Crystal  Space group  Theory  Density [g/cm³]  Energy above competing phases [meV/atom]  Cohesive energy [eV/atom]
AuSiAs  Cc  r2SCAN+rVV10  8.20  -81  4.05